Calculated properties

Compound & Symmetry & Method & Result \\
\hline
hexagonal MgTe & P6$_{3}$/mmc & r2SCAN+rVV10 shifted to the HSE06 gap & ordinary index n$_{o}$ at 589 nm (E ⊥ c) 3.06; refractive index along the c axis at 589 nm 3.12 \\
monoclinic InSbS & Cm & r2SCAN+rVV10 & in-plane electron mass 0.21 mₑ; m*$_{DOS}$ (electrons) 0.41 mₑ; electron effective density of states (Nc) at 300 K 6.5e+18 cm^-3; energy offset of the second conduction band from the first 0.88 eV; effective mass (holes) 0.51 mₑ; m$_{h}$* (∥ layers) 1.1 mₑ \\